{"compound": "SrRhSi3", "space_group": "I4mm", "method": "r²SCAN", "total magnetic moment per atom [Bohr magnetons per atom]": 0.00}